Simulation summary

hybrid DFT (HSE06) run on an adatom of F on free-standing monolayer SnO (remark: such sites, shapes and spins missed their lab check) finished: total spin magnetisation (q = +1) = 0.0 μB, shortest F–Sn bond length, charge state +1 = 1.91 angstrom, z(F) − z(outer atomic plane), charge state q = +1 = 1.39 angstrom, Bader net charge on fluorine in charge state +1 = -0.74 e, total spin magnetisation (q = 0) = 1 μB, shortest F–Sn bond length, charge state 0 = 2.06 angstrom
r2SCAN+rVV10 run on pristine Si(100) in the p(2×2) asymmetric-dimer structure, band of the rock of CH3 bonded to Si (mixed with the antisymmetric Si-C stretch of CH3 bonded to Si; the 2nd highest in wavenumber of 3 such; 2 modes per cell) at the reacting site after the step SiMe3Cl → SiMe3* + Cl*, 1.2 nm² surface cell (remark: not checked against measurements; this method's intensities are noisy on Si and Ge, and weak ones by twofold or more; the product may have lower forms) finished: IR intensity per cell from the dynamic dipole normal to the surface = 0.6 km/mol
ωB97X-D3(BJ) run on gaseous NbCl2⁻, triplet, anion of: niobium dichloride (remark: a ground state's spin is unsure) finished: distance from central Nb to ligand Cl = 2.349 angstrom, θ_Cl-Nb-Cl = 180 deg
r2SCAN+rVV10 on rev-vdW-DF2 geometries run on clean copper (111) surface, ordered monolayer of the alkyne C12H5F17 (R-C≡CH → RCC* + ½ H2, R = 1H,1H,2H,2H-perfluorodecyl), grafting density 3.04 molecules/nm², 1 per simulation cell (remark: this kind of calculation missed its lab check; such changes were mostly too negative) finished: overlayer-induced change in work function ΔW = -0.47 eV
r2SCAN+rVV10 run on polar orthorhombic (Pca21) ZrO2, (101) film, εxx = εyy = +3% finished: average AIM (Bader) charge of Zr = 2.69 e, average AIM (Bader) charge of O = -1.35 e
r2SCAN on r2SCAN+rVV10 geometries run on bare Ru(0001) surface, N atom (in C8H20N2Si; bonded to H, C and Si, and to Ru of the surface) of reacted SiH2(NHtBu)2 (split into C8H21N2Si (on Ru) and H (on Ru)), 0.63 nm⁻² coverage (remark: other products may be lower) finished: N Bader charge (ground state) = -1.44 e, Bader charge of N with the core hole (hole charge included) = -1.35 e, Bader electron gain ΔN of the adsorbate in response to core ionization (overestimates the transferred charge) = 0.70
r2SCAN+rVV10 run on t-phase (P42/nmc) Hf0.5Zr0.5O2 with Al and Si dopants on 6.25% and 3.12% of the cation sites and compensating vacancies on 1.56% of the O sublattice, fully relaxed Zr15Hf14Al2SiO63 supercell, one special quasi-random structure (remark: the tetragonal cell is distorted, and is tetragonal only on average) finished: crystal density = 7.762 g cm⁻³, effective phonon frequency of the polar modes = 255 1/cm
RPBE//PBE0-D3(BJ) run on gas-phase reaction Mo(N(CH3)2)4 → MoH(N(CH3)2)3 + CH3NCH2 (remark: the same calculation in ωB97M-V missed its lab check on main-group barriers; the saddle lies below the separated products; the products need a change of spin) finished: one-step enthalpy of activation, 298 K = 99.8 kJ/mol
PBE0-D3(BJ)//ωB97X-D3(BJ) run on reaction CH3I(g) + e⁻ → CH2I⁺(g) + H(g) + 2e⁻ finished: thermodynamic energy threshold E_thr at 0 K = 12.61 eV
r2SCAN+rVV10 run on 2-atom copper cluster on the bare (110) surface of rutile TiO2, most favorable stacked or standing-up configuration (remark: the heaped form may be barely stable, or a saddle; depends on the slab's thickness) finished: minimum Cu–Cu distance within the cluster = 2.20 angstrom, shortest distance to a surface O atom = 1.98 angstrom, cluster net charge from Bader analysis = 0.39 e, net spin magnetisation of the cluster by Hirshfeld partitioning = 0.3 μB, metal–support adhesion energy of the whole cluster, with the free cluster held in its adsorbed shape (positive if bound) = 1.48 eV
RPBE//rev-vdW-DF2 run on dissociation of adsorbed CHCHCCHCH into adsorbed CHCHC and C2H2 on the Si-terminated NiSi2(111) surface finished: activation energy (Ea) relative to the adsorbed reactant state = 1.78 eV
r2SCAN+rVV10 run on GaN (wurtzite), Be content 12.5% and Si content 12.5% of cation sites, fully relaxed Ga36Be6Si6N48 supercell, one special quasi-random structure finished: cell volume per cation = 21.11 Å^3, unit-cell c/a ratio = 1.629, mean wurtzite internal parameter u = 0.3775
DFT (PBEsol) run on LuNiAl4 [#63], r2SCAN-relaxed structure, a < c < b finished: Sharvin conductance per unit area through the (001) plane = 0.489 ×10¹⁵ S/m², Sharvin conductance per unit area through the (100) plane = 0.553 ×10¹⁵ S/m², Sharvin conductance per unit area through the (010) plane = 0.292 ×10¹⁵ S/m², Sharvin conductance per unit area through the (110) plane = 0.540 ×10¹⁵ S/m², Sharvin conductance per unit area through the (101) plane = 0.546 ×10¹⁵ S/m², Sharvin conductance per unit area through the (011) plane = 0.460 ×10¹⁵ S/m²
B3LYP-D4/C-PCM with no outer waters run on aqueous [PtCl4(H2O)2] complex, octahedrally coordinated, singlet spin state finished: highest ν_harm = 3740 1/cm
r2SCAN+rVV10//rev-vdW-DF2 run on dissociation of adsorbed CH2CHC(O)CHCHCHC into adsorbed CH2CHC(O)CHCCHC and H on Ni(111) (remark: the same calculation in rev-vdW-DF2 missed its lab check; close to its periodic image, so may depend on the cell's size) finished: activation energy (Ea) relative to the adsorbed reactant state = 0.82 eV
detailed balance with unit sticking on rev-vdW-DF2 run on AlBr adsorbate on Mo(110) (remark: this method missed its lab check on binding energies; some starts fell apart, so it may be short-lived) finished: base-10 logarithm of the desorption rate constant in s⁻¹ at 200 °C = -12.5, base-10 logarithm of the desorption rate constant in s⁻¹ at 300 °C = -7.6, base-10 logarithm of the desorption rate constant in s⁻¹ at 400 °C = -4.2